amorphous InGaZnO4, O atom (bonded to 2 In and 1 Zn; 3.64 Å from the defect) at an O vacancy holding one H (charge +1; as H on metal; the missing O was bonded to 3 In and 1 Ga; nearest metals In at 1.9 Å, In at 2.1 Å, Ga at 2.4 Å, In at 2.4 Å and Ga at 3.3 Å) by HSE06 on r2SCAN geometries (remark: such values missed their lab check; a learned potential made the glass; includes a lasting rearrangement of the glass) => ¹⁷O C_Q 4.95 MHz